First-principles data

Cs2NaInBr2Cl4 (I4/mmm) was studied in HSE06 hybrid DFT (remark: doubtful: it includes the strain energy of another functional's geometry), where its ΔE_mix vs. Fm-3m Cs2NaInCl6 and Fm-3m Cs2NaInBr6 equals 4.627 meV/atom.